Within PBEsol, Mn2Fe3 (Fmmm) (at 6 GPa) is found to have a volume of 10 Å³ per atom.
delta-NW (P-6m2) ((10-10) plane strained biaxially by +2%, remaining dimensions unchanged) was studied in r2SCAN (remark: without LO-TO splitting), where its ω_max(Γ) equals 433 cm^-1.